Crystal & Space group & Case & Method & Remark & Result \\
\hline
Ir(CH$_2$CHCH$_2$)(CO)$_3$* on Ir(211) & - & - & RPBE//rev-vdW-DF2 & the same calculation in rev-vdW-DF2 missed its lab check; some starts fell apart, so it may be short-lived & adsorption energy (negative if bound) -1.72 eV; formation energy (against Ir(s), CH4(g), H2O(g) and H2(g)) 8.20 eV \\
amorphous In-Ga-Zn oxide (In:Ga:Zn = 1:3:6) & - & O atom (bonded to 2 Ga and 1 Zn; 2.79 Å from the defect) at an O vacancy holding two H (charge 0; as two H on metals; the missing O was bonded to 1 Ga and 3 Zn; nearest metals Zn at 2.0 Å, Zn at 2.1 Å, Ga at 2.6 Å, Zn at 2.8 Å and Zn at 3.3 Å) & HSE06 on r2SCAN geometries & such values missed their lab check; a learned potential made the glass & quadrupole coupling C_Q of ¹⁷O 5.47 MHz \\
α-quartz SiO2 & P3221 & interstitial H, charge 0, spin 1/2, about C2 symmetry, nucleus: Si with 4 O at 1.61 to 1.62 Å, 2.47 Å from the atom with the most spin, mean of 2 alike & r2SCAN on HSE06 geometries & this charge is never the stable one; the isotropic part lacks core polarization & isotropic ²⁹Si hyperfine coupling a 3.13 MHz; axial ²⁹Si hyperfine coupling b (A∥ = a + 2b) -0.58 MHz \\
hydroxylated ZrO$_2$ (monoclinic) (001), 7.5 bridging OH/nm^2 & - & reaction O-H* + Hf(NMe2)4 → O-Hf(NMe2)3* + HNMe2 (first ligand exchange), surface supercell of 1.07 nm² & ωB97M-V//r2SCAN+rVV10 & not checked against measurements & reaction energy (from the separated reactants to the separated products) -2.54 eV; reaction energy (from the separated reactants to the separated products, at the best site found) -3.08 eV; reaction energy (from the separated reactants to the adsorbed products, before desorption) -3.19 eV; desorption energy of the gaseous product 0.65 eV \\
gas-phase negative ion formation via e⁻ + OsOF$_4$ → OsF$_4$⁻ + O & - & - & r2SCAN-D4//ωB97X-D3(BJ) & not checked against measurements & thermochemical threshold energy at 0 K 1.38 eV \\
ferroelectric lithium niobate & - & tungsten dopant on a niobium site & r2SCAN & the spin is unsure; this charge state isn't settled & local moment on the W atom (charge -1, in its PAW sphere) 0.80 μB \\
SiBr$_3$CH$_3$ on the Si-terminated (021) facet of TiSi$_2$ in the C49 structure (axis convention a < c < b) & - & - & detailed balance with unit sticking on r2SCAN+rVV10//rev-vdW-DF2 & the same calculation in rev-vdW-DF2 missed its lab check on binding energies & log10 of the desorption rate constant in s⁻¹ (200 °C) 12.6; log10 of the desorption rate constant in s⁻¹ (300 °C) 13.3; log10 of the desorption rate constant in s⁻¹ (400 °C) 13.7 \\
Sc(cyclo[CCHCHCHCH]) adsorbed on Al/Sc-terminated Al3Sc(111) & - & - & rev-vdW-DF2 & - & longest C-C bond length within the adsorbate 1.45 Å \\
a-InGaZnO$_4$ & - & O atom (neighbours In at 2.04 Å (which has 4 O), Zn at 2.08 Å (5 O), In at 2.10 Å (6 O)), non-defective cell, melt-quench realization 5, spectrum broadened by 1 eV, photon energies calibrated using the experimental ZnO peak & r2SCAN with a full core hole & such values missed their lab check; a learned potential made the glass & onset of the O K-edge absorption (where the cross-section reaches 0.25 Mb) 531.37 eV; centroid of the O K-edge absorption (over 528 to 548 eV) 538.31 eV; peak energy of the O K-edge absorption (1st of 4 peaks) 533.0 eV; peak energy of the O K-edge absorption (2nd of 4 peaks) 538.5 eV; peak energy of the O K-edge absorption (3rd of 4 peaks) 540.3 eV; peak energy of the O K-edge absorption (4th of 4 peaks) 544.3 eV \\
hydrogenated amorphous silicon carbide (SiC:H) with 42% H (modelled as Si40C44H60) & - & reaction Si-Si + NH3 → Si-NH2 + H-Si of one molecule with one Si-Si bond, mean over 3 typical bonds & r2SCAN+rVV10 & this method missed its lab check on reaction energies; the glass is a bond-switching model; many such bonds gave no path; at some sites the attacked bond doesn't fully break & reaction energy (from the free gas and the empty glass, negative if favourable) 1.17 eV \\
gaseous Ga(OEt)⁺ & - & doublet, cation of: ethoxogallium & ωB97X-D3(BJ) & - & Hirshfeld charge on the Ga atom 0.70 e; Hirshfeld charge on the ethoxo ligand 0.30 e; Hirshfeld spin population on the Ga atom 0.01; Hirshfeld spin population on the ethoxo ligand 0.98 \\
amorphous Al2O3 with 7.2 OH per nm² & - & reaction WF6 → WF5* + F* at a full inhibitor layer of bis(dimethylamino)dimethylsilane (bound by SiMe2(NMe2)2 + H* → SiC4H12N* + C2H7N; 1.8 per nm²), 1.11 nm² cell, gas at 10 Pa & transition-state theory on rev-vdW-DF2//r2SCAN+rVV10 & not checked against measurements; a product has no bond to the surface, and might desorb; a surface atom is drawn up, over an unknown barrier; from a constrained structure, not a true saddle; one patch of a glass that a learned potential made; other bonds change too; the slab has a lower form; the top may be a constrained point on the way into the layer; with estimated vibrations & log10 of the reverse rate constant in s⁻¹ (400 °C) -1.7 \\
interstitial O in non-crystalline In-Zn oxide of metal ratio In:Zn = 1:3 & - & at a site where it rests at charge 0 as a peroxide ion, with O bonded to Zn at 2.12 Å, In at 2.16 Å, and O bonded to Zn at 1.99 Å, Zn at 2.04 Å, Zn at 2.13 Å & HSE06 & a learned potential made the glass; not checked against measurements, and a related check on crystals missed; the RPA puts such levels lower in energy; one site in one model & transition level below conduction band (0/-2) 0.65 eV \\
a-HfO$_2$ slab with 6.7 surface OH per nm² & - & reaction [C2H3O2]* + Hf(OtBu)4 → OtBu* + [C2H3O2]Hf(OtBu)3* (Hf(OtBu)4 = tetrakis(tert-butoxo)hafnium) at a full inhibitor layer of acetic acid (bound by AcOH + OH* → C2H3O2* + H2O; 6.7 per nm²), less one molecule per cell,, 10 Pa gas pressure, 1.19 nm² cell & transition-state theory on ωB97M-V//r2SCAN+rVV10 & not checked against measurements; crowded by its periodic images; from a constrained structure, not a true saddle; one patch of a glass that a learned potential made; other bonds change too; with estimated vibrations & log10 of the rate constant of the reaction from the adsorbed state in s⁻¹ (250 °C) -3.0 \\
Tc–Sn pair (neutral atoms, isolated) & - & screened-to-unscreened ratio of the internuclear potential, for the lowest state found & scalar-relativistic r2SCAN & not checked against measurements & screening function (0.8 Å apart) 0.0155; screening function (0.9 Å apart) 0.0108; screening function (1 Å apart) 0.00772 \\
gas-phase reaction Hf(NMe2)2(OiPr)2 → Hf(NMe2)(OiPr)2 + NMe2 & - & - & a collision-limit estimate on ωB97M(2)//PBE0-D3(BJ) & not checked against measurements & log10 of an upper bound on the high-pressure rate constant in s⁻¹ (200 °C) -22.7; log10 of an upper bound on the high-pressure rate constant in s⁻¹ (300 °C) -15.4; log10 of an upper bound on the high-pressure rate constant in s⁻¹ (400 °C) -10.2 \\